Calculated properties

Formula; Space group; Functional; Formation energy [eV/atom]
LaPtSiGe; Amm2; mBEEF; -1.05